Crystal & Symmetry & Theory & Perceptual lightness L* & CIELAB a* & CIELAB yellow-blue coordinate b* & Chroma C* \\
\hline
Ti2Nb6Mo & P-1 & r2SCAN & 79 & 1 & 1 & 2 \\